First-principles data

single N atom inserted into amorphous W64B20N16, single cell, most stable site, neighbours W 2.00, 2.05, 2.12, 2.13, 2.23 Å
functional: r²SCAN
remark: a learned potential made the glass
vibrational frequency of N in the fixed host (lowest of three modes): 510 cm⁻¹
vibrational frequency of N in the fixed host (middle of three modes): 573 cm⁻¹
vibrational frequency of N in the fixed host (highest of three modes): 665 cm⁻¹